Calculated properties

HfGe (1 0 0) in Cmcm, #63, 9.3 Å thick layer by PBEsol -> surface energy 2.2 J m⁻²
Ca6SnO8 in Fm-3m, #225, phosphorus atom occupying an oxygen lattice site (6-fold site), substituted fraction x = 1/16 by PBEsol -> energy of substitution 7.9 eV
HfZrVTe2Se4 in P1, #1 by r2SCAN+D3(BJ) -> net magnetic moment μ 0.1 μ_B/atom
BaCuO6I in P312, #149, sulfur atom occupying an oxygen lattice site, dopant: S, 16.7% by r2SCAN -> calculated max. energy gap near E_F 2.088 eV, calculated energy separation between the highest filled and lowest empty states 0.734 eV
UCoGa5 in P4/mmm, #123 by rVV10 -> D(E) averaged from about 0.4 eV below to about 0.4 eV above E_F 1.039 states/eV per atom
ordered W0.75Mo0.25S1.75Se0.25 in Pm, #6, free-standing 2D crystal, 1L nanosheet by r2SCAN+D3(BJ) (remark: doubtful) -> IP 5.8 eV
Ba2SrS3 in P-3m1, (10-10) surface, 7.6 Å film by SCAN -> conduction band minimum below the vacuum level 2.4 eV
ordered Mg0.2Hg0.8Se0.2Te0.8 in Imm2, #44, neutral vacancy on the tellurium sublattice (site 3 of 4), 30-site supercell, all Δμ = 0 relative to the elemental phases by LDA (remark: doubtful: it includes the strain energy of another functional's geometry) -> formation enthalpy 3.2 eV
CsCr5Se8 in C2/m, #12, neutral vacancy on the selenium sublattice (site 4 of 4), 28-site supercell, all Δμ = 0 relative to the elemental phases by optPBE-vdW (remark: doubtful: it includes the strain energy of another functional's geometry) -> formation enthalpy 2.4 eV
Ni7PtAl4 in Pm, #6 by PBEsol -> longitudinal sound velocity v_l (polycrystalline) 5.794 km/s, transverse sound velocity v_t of the polycrystalline aggregate 2.817 km/s, θ_D^el 415.6 K
Ba6Ga5N in R-3c, #167, tin atom occupying a gallium lattice site (4-fold site), substituted fraction x = 1/10 by r2SCAN -> cell parameter a 7.934 Å, unit-cell parameter c 42.26 Å, average distance from the dopant site to its 4 nearest neighbors 2.871 Å, change in cell volume per atom 1.405 %
CaRh3Ge2 in P6/mmm, #191 by PET-OMAD-S (machine-learned potential) -> Voigt–Reuss–Hill shear modulus 74.67 GPa, VRH-averaged elastic modulus E 191.2 GPa, second-order elastic constant C11 215.9 GPa, second-order elastic constant C12 73.41 GPa, second-order elastic constant C13 116.1 GPa, second-order elastic constant C33 298.9 GPa
ordered NbAs0.125P0.875 in P1, #1, neutral vacancy on the niobium sublattice (site 1 of 5), 32-site supercell, all Δμ = 0 relative to the elemental phases by N12 (remark: doubtful: it includes the strain energy of another functional's geometry) -> formation enthalpy 5.3 eV
CaScNi2Al4 in Amm2, #38 by PET-OMat-S (machine-learned potential) -> mean atomic volume 17 Å3/atom
Y2CoSi2 (0 1 0) in C2/m, #12, 6.1 Å thick layer by HSE12 -> calculated band-gap energy 0.0 eV
V2GeO6 (1 0 0) in C2/m, #12, 20.6 Å thick layer by PBEsol -> calculated band-gap energy 0.0 eV